DFT results

Calculations on Al3InO4Cl4 in Fmm2 with DD-RSH-CAM yield a calculated energy gap of 7.6 eV.